Simulation summary

| compound | space group | system | method | remark | result |
|---|---|---|---|---|---|
| La3LuO4Cl4 | I4mm, tetragonal | - | vdW-DF-C09 | doubtful | hole mass (harmonic mean over directions) 0.994 m_e |
| MgCdTe2 | R3m, rhombohedral | - | GGA-PBEsol | - | hole mass (harmonic mean over directions) 0.256 m_e |
| In2Ga2SeTe3 | Fmm2, orthorhombic | - | r2SCAN+rVV10 | - | hole mass (harmonic mean over directions) 0.335 m_e |
| LaYBr3Cl3 | P-6, hexagonal | +2.25% isotropic strain within the (0001) plane | GGA-PBE | doubtful | hole mass (harmonic mean over directions) 1.065 m_e |
| WMoO4 | P-6m2, hexagonal | - | PBE+D3(BJ) | - | hole mass (harmonic mean over directions) 0.494 m_e; shear modulus (Hill average) 58.79 GPa; Young's modulus (Hill average) 149.0 GPa; elastic constant C11 501.8 GPa; elastic constant C12 173.4 GPa |
| baddeleyite-type HfO2 | - | +3% isotropic strain within the (001) plane | GGA-PBEsol | doubtful | hole mass (harmonic mean over directions) 2.529 m_e; energy relative to the unstrained cell 25.74 meV/atom |
| W2Mo2Se7Te | Pm | - | optB88-vdW | - | hole mass (harmonic mean over directions) 1.047 m_e |
| La2YLuO6 | Pm, monoclinic | +3% strain applied along the [100] axis | GGA-PBE | doubtful | hole mass (harmonic mean over directions) 2.610 m_e |